{"formula": "Sr₂RuRhO₆", "sg": "R3̄", "case": "neutral hydrogen in an interstitial position (Hᵢ), 30-atom supercell, elemental reference states", "xc": "SevenNet-l3i5+D3(BJ) (machine-learned potential)", "formation energy [eV]": -0.25}
{"formula": "CaLaInSn", "sg": "F4̄3m", "case": "neutral tin self-interstitial (Snᵢ), 32-atom supercell, elemental reference states", "xc": "DFT (PBEsol)", "remark": "doubtful", "formation energy [eV]": 1.15}
{"formula": "W₂Mo₂GeSi₇", "sg": "P4mm", "case": "neutral molybdenum vacancy (V(Mo)) (next to 10 Si), 48-atom supercell, elemental reference states", "xc": "r2SCAN meta-GGA", "formation energy [eV]": 4.31}
{"formula": "Pd5CuGa6", "sg": "C2/m", "case": "neutral Cu-on-Pd antisite (site 3 of 3), 36-atom cell, from the pure elements", "xc": "SevenNet-0 (machine-learned potential)", "remark": "doubtful: it relaxed to a cell whose proportions differ from the given one's by over 8%", "formation energy [eV]": 1.04}